| compound | space group | case | theory | remark | net spin magnetic moment per cell [μ_B] | maximum spin magnetic moment on a single atom [μ_B] |
|---|---|---|---|---|---|---|
| MgGeFe4O8 | F-43m, no. 216 | point defect V_Fe (q = 0), simulation box of 28 atoms | DFT-HSE06 | - | 30 | 3.999 |
| silica | C2, no. 5 | point defect N_O (site 4 of 5), 1/16 substitution | LAK | - | 1 | 0.595 |
| β-Ge3N4 | P63/m | Al substituting for Ge, 16.7% Al | DFT (LDA) | doubtful | 0.001 | 0.069 |
| BaMgSe2 | R-3m | Bi substituting for Se, 1 in 14 | DFT-PBE | - | 0.998 | 0.276 |